MgSn3O4 (space group Pmm2) | PBE+D2 | directional harmonic mean hole mass ⟨1/m_h*⟩⁻¹: 0.656 m₀
tetragonal ReW3O12 (space group P4/mmm), H_O (site 2 of 5), substituted fraction x = 1/24 | r2SCAN | a: 7.588 Å | c-axis length: 3.791 Å | average nearest-neighbor distance at the 2-coordinate dopant site: 1.921 Å | per-atom volume change ΔV/V_0: -0.361 %
orthorhombic ZnBe3O4 (space group Amm2) | PBEsol | directional harmonic mean hole mass ⟨1/m_h*⟩⁻¹: 1.317 m₀ | G_VRH: 80.62 GPa | E_VRH: 210.1 GPa
Au2Ti, slab cut parallel to the (001) plane, roughly 13 Å in thickness, outermost Au sites occupied by Hg | PBEsol | average nearest-neighbor distance ⟨d_NN⟩: 2.809 Å | distance between the outermost atomic planes: 11.73 Å | nearest-neighbor distance between a substituted site and the rest of the film: 2.909 Å